Calculated properties

compound	space group	case	method	remark	result
orthorhombic Mn2PdPt	Pmmm, orthorhombic	+3.6% strain along [100], no Poisson relaxation	GGA-PBEsol	doubtful: the run may have ended in a false, metastable or unconverged electronic or spin state	density of states N(E) averaged over approximately EF ± 0.4 eV 0.531 states/eV per atom
orthorhombic Ba2GeO4	Pnma, orthorhombic	P = 6 GPa	GGA-PBEsol	-	calculated smallest valence-to-conduction band gap at the same k-point 4.543 eV